Compound	Theory	Result
chemisorbed O on 1 ML Pt/Ir(111) after dosing 3 L of O₂ at 400 K	r2SCAN (VASP)	adsorption energy of the last O atoms -0.727 eV; mean O adsorption energy -0.66 eV
Na hopping along Si²⁺-O-Si⁴⁺ at a Si(001)/SiO2 interface, model A (across 15: Si-O-Si 142°) with charge +1	HSE06	formation energy relative to the atom in crystalline Si and a host with the same charge -4.44 eV; energy change in the hop 1.07 eV; migration barrier 1.35 eV
Sb for Ge in the film (site 9, with 4 Ti, 1 Ge and 1 Si as neighbours) at a contact of amorphous Ti0.50(Si,Ge)0.50 on Si0.5Ge0.5, wide sample 6	PET-MAD (a learned potential, unrelaxed)	segregation energy from the bulk -1.32 eV
Se replacing Si in the amorphous Ti₀.₅₀(Si,Ge)0.50 contact film on Si₀.₅Ge₀.₅ (site 37, 6 Ti and 1 Si neighbors, wide sample 9)	r2SCAN (VASP, relaxed)	segregation energy from the bulk -2.78 eV; shift of the electron barrier -0.000283 eV; volume added by the dopant 4.99 Å³
O on Pb(111) under +3% strain	the mean of r2SCAN and BEEF-vdW	O adsorption energy at 1/4 ML -1.44 eV; O adsorption energy from 1/4 to 1/2 ML -1.51 eV; O adsorption energy from 1/2 to 1 ML -1.51 eV; upright O vibration at 1/4 ML 235 cm⁻¹; energy of swapping the top two layers under oxygen 0.00 eV/atom
Σ3(112) iridium boundary with H inserted in cavity 2 and its roomy-site atom replaced by Si	PET-MAD (a learned potential)	segregation energy per defect -0.217 eV; excess volume 1.28 Å
Ge hopping along Si⁴⁺-O-Si⁴⁺ in amorphous SiO2, model G (across 27: Si-O-Si 131°) at +4.5% strain	PET-MAD (a learned potential)	energy change in the hop 0.0372 eV; migration barrier 0.298 eV
decomposition of F₃Si–CH₂CHF₂ by loss of CH₂CHF	ωB97M-V (PySCF)	barrier 1.260 eV; reaction energy -0.406 eV
a Σ5(210) grain boundary in Cu, second form, with its roomy atom taken out and its tight atom taken out	PET-MAD (a learned potential)	segregation energy per defect -1.19 eV; boundary energy 1.06 J/m²; excess volume 0.278 Å
Σ11(332) grain boundary in molybdenum with carbon occupying interstitial position 1	LDA (Quantum ESPRESSO, on a learned potential's structure)	segregation energy per defect -2.20 eV; boundary energy 0.36 J/m²
Σ9(114) tungsten bicrystal with carbon occupying grain-boundary interstice 3	PET-MAD (a learned potential)	segregation energy per defect -2.48 eV; excess volume 0.434 Å
substitutional P on Si site 1 (2 Ti and 3 Si neighbors) in layer 1 of the a-Ti₀.₅₀(Si,Ge)0.50/Si₀.₅Ge₀.₅ interface (sample 16)	a tunnelling model on r2SCAN (VASP, relaxed)	log10 of the contact resistivity in Ω cm² -8.90
formation of H₃C–CHF–SiF₃ from CHF and H₃C–SiF₃ by insertion	OrbMol (a learned potential, on PBE0 structures)	insertion barrier 143.69 kJ/mol; reaction energy -308.76 kJ/mol; singlet-triplet gap of the attacker 65.71 kJ/mol
O hopping along Ge(for Si⁴⁺)-BH(for O)-Si⁴⁺ in amorphous SiO2, model A (across 48: Si-O-Si 174°) at +2.0% strain	PET-MAD (a learned potential)	formation energy relative to the atom in crystalline Si 0.483 eV; energy change in the hop -1.26 eV
decomposition of H₂FSi–CF₂CF₃ by loss of C₂F₄	OrbMol (a learned potential, on PBE0 structures)	barrier 1.863 eV; reaction energy 0.005 eV
C hopping along NH(for O)-Sn(for Si⁴⁺)-NH(for O) at a Si(001)/SiO2 interface, model A (around 4: Si-O-Si 126° and 162°) at -3.0% strain	r2SCAN (VASP, on a learned potential's structure)	energy change in the hop 1.16 eV; migration barrier 2.97 eV